Calculated properties

According to HISS, In₂Al₃AsBi₄ (space group R3m) has a mean atomic volume of 31.9 Å3/atom.

At the PET-OMAD-S (machine-learned potential) level, SrMgCu₂Ga₂ (space group P3̄m1) shows a mean atomic volume of 19.1 Å3/atom.

According to r²SCAN, NbAl₇ (space group P2/m) has a mean atomic volume of 16.2 Å3/atom.

At the r²SCAN level, Sc4HfCd (space group P4/mmm) shows a mean atomic volume of 23.4 Å3/atom.

According to LDA, ordered ZnS₀.₅Se₀.₂₅Te₀.₂₅ (space group Pm) (+1.6% uniaxial strain along [100]) has a mean atomic volume of 21.6 Å3/atom.

At the r2SCAN-L level, Y₂SiSe (space group R3̄m) shows a mean atomic volume of 24.7 Å3/atom.

At the rev-vdW-DF2 level, Ti₂RuAl₅ (space group Cmmm) shows a mean atomic volume of 15.2 Å3/atom.

At the GGA-PBEsol level, ordered Ga₀.₂Sc₀.₈N (space group I4/m) shows a mean atomic volume of 10.9 Å3/atom.

At the PET-OMat-S (machine-learned potential) level, Ba₂AuAs (space group R3m) shows a mean atomic volume of 39.4 Å3/atom.

According to HSE06, AgZnGe (space group F4̄3m) has a mean atomic volume of 19.2 Å3/atom.

At the PET-OMat-S (machine-learned potential) level, Ti₃Zn (space group I4/mmm) shows a mean atomic volume of 16.2 Å3/atom.

According to GFN1-xTB (tight binding), Al3InGa2As2P4 (space group C2) has a mean atomic volume of 22.5 Å3/atom.

According to r²SCAN, ordered HfS₀.₅Se₀.₅Te (space group Imm2) has a mean atomic volume of 28.9 Å3/atom.

At the HISS level, Ta₂PtTi₃ (space group R3̄m) shows a mean atomic volume of 16.8 Å3/atom.

At the r²SCAN level, Cd₂Fe₃Si (space group R3̄m) (+1.6% biaxial strain in the (0001) plane) shows a mean atomic volume of 15.0 Å3/atom.

According to GGA-PBEsol, Rh2ZnB2 (space group I4/mmm) has a mean atomic volume of 10.7 Å3/atom.